Compound & Space group & System & Theory & Result \\
\hline
orthorhombic KCu2Ni2S3 & Pmm2 & double counting: fixed, bands: r2scan, kelvin: 600 & r2SCAN+DMFT at 600 K with a fixed double counting, paramagnetic & DMFT-calculated electronic gap of the paramagnet 0.0 eV; maximum single-axis long-lived local moment of the paramagnetic phase from DMFT 0.42 Bohr magnetons; largest instantaneous local magnetic moment along one axis from DMFT 1.03 Bohr magnetons \\
hexagonal Nb4Mn2Ge & P6/mmm & double counting: fixed, bands: r2scan, kelvin: 600 & r2SCAN+DMFT at 600 K with a fixed double counting, paramagnetic & DMFT-calculated electronic gap of the paramagnet 0.0 eV; correlation-induced mass enhancement calculated with DMFT 1.50; Sommerfeld constant per formula unit calculated within DMFT 32.6 mJ/(mol K²); maximum single-axis long-lived local moment of the paramagnetic phase from DMFT 0.80 Bohr magnetons; largest instantaneous local magnetic moment along one axis from DMFT 2.21 Bohr magnetons \\
trigonal Co2FeNb3Te6 & P31m & double counting: fixed, bands: r2scan, kelvin: 600 & r2SCAN+DMFT at 600 K with a fixed double counting, paramagnetic & DMFT-calculated electronic gap of the paramagnet 0.0 eV; maximum single-axis long-lived local moment of the paramagnetic phase from DMFT 0.59 Bohr magnetons; largest instantaneous local magnetic moment along one axis from DMFT 1.78 Bohr magnetons \\
tetragonal Co3Rh4Pt & P4/mmm & double counting: fixed, bands: r2scan, kelvin: 300 & r2SCAN+DMFT at 300 K with a fixed double counting, paramagnetic & DMFT-calculated electronic gap of the paramagnet 0.0 eV; maximum single-axis long-lived local moment of the paramagnetic phase from DMFT 0.70 Bohr magnetons; largest instantaneous local magnetic moment along one axis from DMFT 1.69 Bohr magnetons \\
tetragonal YSc2Fe4Ni2Si6 & I4/mmm & double counting: fixed, bands: pbesol, kelvin: 600 & PBEsol+DMFT at 600 K with a fixed double counting, paramagnetic & DMFT-calculated electronic gap of the paramagnet 0.0 eV; correlation-induced mass enhancement calculated with DMFT 2.40; Sommerfeld constant per formula unit calculated within DMFT 107.8 mJ/(mol K²); maximum single-axis long-lived local moment of the paramagnetic phase from DMFT 1.29 Bohr magnetons; largest instantaneous local magnetic moment along one axis from DMFT 2.07 Bohr magnetons \\
orthorhombic TaWMn4Al4Si8 & Cmmm & double counting: fixed, bands: pbesol, kelvin: 600 & PBEsol+DMFT at 600 K with a fixed double counting, paramagnetic & DMFT-calculated electronic gap of the paramagnet 0.0 eV; correlation-induced mass enhancement calculated with DMFT 1.14; Sommerfeld constant per formula unit calculated within DMFT 7.8 mJ/(mol K²); long-time local moment from DMFT 0.20 Bohr magnetons; largest instantaneous local magnetic moment along one axis from DMFT 1.79 Bohr magnetons \\
orthorhombic Fe5CoSn2 & Amm2 & double counting: fixed, bands: r2scan, kelvin: 600 & r2SCAN+DMFT at 600 K with a fixed double counting, paramagnetic & DMFT-calculated electronic gap of the paramagnet 0.0 eV; maximum single-axis long-lived local moment of the paramagnetic phase from DMFT 1.90 Bohr magnetons; largest instantaneous local magnetic moment along one axis from DMFT 2.39 Bohr magnetons \\
cubic Cr3Ni3C & Fd-3m & u: 4.7, double counting: fixed, bands: pbesol, kelvin: 600 & PBEsol+DMFT at 600 K with U = 4.7 eV and a fixed double counting, paramagnetic & DMFT-calculated electronic gap of the paramagnet 0.0 eV; correlation-induced mass enhancement calculated with DMFT 2.17; Sommerfeld constant per formula unit calculated within DMFT 72.2 mJ/(mol K²); maximum single-axis long-lived local moment of the paramagnetic phase from DMFT 1.41 Bohr magnetons; largest instantaneous local magnetic moment along one axis from DMFT 2.45 Bohr magnetons \\
Sr3Ni8B8 & P-1 & double counting: fixed, bands: pbesol, kelvin: 600 & PBEsol+DMFT at 600 K with a fixed double counting, paramagnetic & DMFT-calculated electronic gap of the paramagnet 0.0 eV; correlation-induced mass enhancement calculated with DMFT 1.17; Sommerfeld constant per formula unit calculated within DMFT 17.1 mJ/(mol K²); maximum single-axis long-lived local moment of the paramagnetic phase from DMFT 0.05 Bohr magnetons; largest instantaneous local magnetic moment along one axis from DMFT 1.05 Bohr magnetons \\
tetragonal Ba3Mn2Sc2Si2O5 & I4/mmm & double counting: following, bands: r2scan, kelvin: 600 & r2SCAN+DMFT at 600 K, paramagnetic & DMFT-calculated electronic gap of the paramagnet 0.0 eV; long-time local moment from DMFT 3.29 Bohr magnetons; DMFT local moment μ_loc (instantaneous) 3.56 Bohr magnetons \\
hexagonal Ni4AlSi3 & P-6m2 & double counting: fixed, bands: r2scan, kelvin: 600 & r2SCAN+DMFT at 600 K with a fixed double counting, paramagnetic & DMFT-calculated electronic gap of the paramagnet 0.0 eV; correlation-induced mass enhancement calculated with DMFT 1.11; Sommerfeld constant per formula unit calculated within DMFT 4.2 mJ/(mol K²); maximum single-axis long-lived local moment of the paramagnetic phase from DMFT 0.02 Bohr magnetons; largest instantaneous local magnetic moment along one axis from DMFT 0.94 Bohr magnetons \\
Z-phase CrTaN & P4/nmm & double counting: following, bands: pbesol, kelvin: 600 & PBEsol+DMFT at 600 K, paramagnetic & DMFT-calculated electronic gap of the paramagnet 0.0 eV; correlation-induced mass enhancement calculated with DMFT 1.17; Sommerfeld constant per formula unit calculated within DMFT 2.6 mJ/(mol K²); long-time local moment from DMFT 0.00 Bohr magnetons; DMFT local moment μ_loc (instantaneous) 1.87 Bohr magnetons \\